| compound | symmetry | system | theory | remark | top optical phonon [cm⁻¹] |
|---|---|---|---|---|---|
| MgGaTlSe2Te2 | #5 | +3% shear strain between [001] and [010] | HSE06 | without LO-TO splitting | 258 |